Computed values

At the rVV10 level, trigonal TiReS2Te2 (P3m1, no. 156) shows a calculated electronic band gap of 0.00 eV. According to r²SCAN+SOC, tetragonal MoVC (I-42d, no. 122) has a calculated electronic band gap of 0.00 eV. As measured, MoVC (hexagonal) has a band gap of 0 eV (a metal, no gap). At the hybrid DFT (HSE06) level, orthorhombic BaSeBr (Immm, no. 71) (on the lattice of BaSeI) shows a calculated electronic band gap of 2.98 eV. At the DFT (LDA) level, indium phosphide (+3.6% shear strain between [110] and [001]) shows a calculated electronic band gap of 0.37 eV. Measurements on unstrained InP (cubic (-43m), F-43m) find a band gap of 1.35 eV. At the hybrid DFT (HSE06) level, triclinic Sc4La3BiO12 (P1, no. 1) (-1% biaxial strain in the (001) plane) shows a calculated electronic band gap of 4.63 eV. At the DD-RSH-CAM level, rhombohedral Mg3Zn2Se2Te3 (R3m, no. 160) (+2% biaxial strain in the (10-10) plane) shows a calculated electronic band gap of 2.20 eV. According to HSE12, monoclinic Sr2Cd4AlInSi2 (C2, no. 5) has a calculated electronic band gap of 0.00 eV. According to rSCAN, tetragonal MgIrZn2 (I4/mmm, no. 139) has a calculated electronic band gap of 0.00 eV. According to vdW-DF-C09, orthorhombic tin telluride (Cmc2_1, no. 36) has a calculated electronic band gap of 0.27 eV. Experimentally, SnTe (NaCl type, Fm-3m) has a band gap of 0.18 eV (300 K). According to revTPSS, L12 Pt3Sn has a calculated electronic band gap of 0.00 eV. According to DFT (r2SCAN), tetragonal silicon disulfide (+1.6% biaxial strain in the (110) plane, other dimensions held) has a calculated electronic band gap of 3.65 eV. At the MN12-SX level, orthorhombic Ge4SSe2Te (Cmmm, no. 65) shows a calculated electronic band gap of 0.97 eV.